Computed values

formula & space group & system & method & remark & result \\
\hline
Ta2Re2W3 & #8 & - & r2SCAN+SOC & - & density of electronic states g(E) within roughly 0.4 eV on either side of the Fermi level 0.441 states/eV per atom \\
Pt5B2 & #15 & (001) surface, slab thickness = 11.4 Å & HSE & - & density of electronic states g(E) within roughly 0.2 eV on either side of the Fermi level 0.341 states/eV per atom \\
TiMoAl6 & P4/mmm & neutral Al-on-Mo antisite, 32-atom cell & HSE12s & - & density of electronic states g(E) within roughly 0.4 eV on either side of the Fermi level 0.247 states/eV per atom \\
Hf4NbC5 & R-3m & B substituting for C (site 3 of 3), 1 in 20 & HSE & doubtful: it includes the strain energy of another functional's geometry & energy of substitution 0.49 eV \\
CdGaAsS & #160 & (11-20) surface, slab thickness = 4.0 Å & GGA-PBEsol & - & electron affinity χ 3.49 eV \\
SrMoN3 & #1 & - & r²SCAN & - & a-axis length 3.665 Å; cell parameter along the b axis 6.319 Å; c-axis lattice parameter 6.617 Å \\
Ti4SiN2 & #63 & - & DFT-LDA & - & density of electronic states g(E) within roughly 0.4 eV on either side of the Fermi level 0.494 states/eV per atom \\
rutile MgF2 & - & (100) surface, slab thickness = 13.9 Å & HSE & - & ⟨d_NN⟩ 1.963 Å; slab thickness between the outermost nuclei 13.57 Å; min. internuclear distance 1.899 Å \\
TlZnCl3 & C2/m & (001) surface, 4.9 Å film & GGA-PBEsol & - & ionization potential 7.01 eV \\
HfCoAl & #157 & neutral Hf-on-Al antisite defect, relative to the pure elements, supercell of 27 atoms & GGA-PBEsol & - & formation energy E_f 1.06 eV \\
Au8Ga2Sb & #12 & (110) surface, slab thickness = 7.5 Å & HSE & doubtful & density of electronic states g(E) within roughly 0.2 eV on either side of the Fermi level 0.201 states/eV per atom \\
CuSn2 & - & (001)-oriented film, ≈12-Å-thick layer & GGA-PBEsol & - & a-axis length 4.008 Å; cell parameter along the b axis 5.333 Å; ⟨d_NN⟩ 2.676 Å; thickness excluding van der Waals radii 10.09 Å \\